Calculated properties

| crystal | case | functional | shortest nonbonded distance from adsorbate H to surface Ru [Å] |
|---|---|---|---|
| SiHMe3 adsorbed on Ru(0001), with a full layer of H in fcc hollows | coverage 0.99 per nm², intact | r²SCAN+rVV10 | 3.03 |